{"formula": "interstitial C at the metastable form of the Σ5 (310)[001] symmetric tilt grain boundary in θ-CuAl2", "case": "one solute atom per 0.91 nm²", "xc": "GGA-PBEsol", "remark": "not checked against measurements; a lower structure may exist", "segregation energy from an interstitial site in bulk CuAl2 (negative if bound) (most stable site) [eV]": -0.56}
{"formula": "interstitial N at the metastable form of the coincidence interface of Al-terminated θ-CuAl2(001) with N-terminated WC-type TaN(0001)", "case": "lowest-energy interstitial site, 1 solute per 1.08 nm², 3:15 surface-cell coincidence, twist 15°, TaN strain 0.1% and -3.7%", "xc": "r2SCAN meta-GGA", "remark": "not checked against measurements; an idealized interface, with no sites tried inside the TaN; the clean interface may be only metastable; a lower structure may exist", "segregation energy from an interstitial site in bulk CuAl2 (negative if bound) [eV]": -0.23}